{"compound": "Au6GaAlH12", "space_group": "R-3m", "method": "rev-vdW-DF2", "cell parameter a [angstrom]": 6.890, "unit-cell edge length c [angstrom]": 20.57, "crystal density [g/cm^3]": 7.603, "mean nearest-neighbour distance [angstrom]": 1.855, "shortest Ga–X distance (X in the first shell) [angstrom]": 2.360, "first-shell Ga bond distance (max.) [angstrom]": 2.730}
{"compound": "tetragonal lead titanate", "method": "DFT (PBEsol)", "cell parameter a [angstrom]": 3.876, "crystal density [g/cm^3]": 7.999, "mean nearest-neighbour distance [angstrom]": 1.999, "first-shell O bond distance (max.) [angstrom]": 1.968, "experimental value": "a = 3.902, c = 4.143 Å (tetragonal perovskite), density 7.94 g/cm³ (tetragonal, calculated from crystal structure)"}
{"compound": "scandium oxide (Sc2O3)", "space_group": "R-3c, rhombohedral", "system": "+1% axial strain in the [0001] direction", "method": "DFT (PBEsol)", "cell parameter a [angstrom]": 5.309, "unit-cell edge length c [angstrom]": 14.30, "crystal density [g/cm^3]": 3.937, "mean nearest-neighbour distance [angstrom]": 2.061, "shortest Sc–X distance (X in the first shell) [angstrom]": 2.061, "first-shell Sc bond distance (max.) [angstrom]": 2.192, "experimental value": "unstrained Sc2O3 (Ia-3): density 3.864 g/cm³ (powder, given as specific gravity)"}
{"compound": "Fe4GdC4", "space_group": "P4_2/n, tetragonal", "method": "PBE+U", "cell parameter a [angstrom]": 7.012, "unit-cell edge length c [angstrom]": 3.587}